With DFT (r2SCAN), we obtain for an H atom (neighbours Ga at 1.65 Å (which has 3 O), Zn at 1.88 Å (3 O), Zn at 2.14 Å (3 O); nearest O at 2.78 and 2.82 Å) at an O vacancy holding one H (charge +1; as H on metal; the missing O was bonded to 1 Ga and 3 Zn; nearest metals Ga at 1.7 Å, Zn at 2.0 Å, Zn at 2.3 Å, Zn at 2.6 Å and Ga at 3.8 Å) in low-density amorphous InGaZnO$_4$ (4.75 g/cm³) (remark: such values missed their lab check, which had only other elements; a learned potential made the glass) a ²H quadrupolar coupling constant (C_Q) of 0.057 MHz and an electric field gradient asymmetry parameter of 0.51.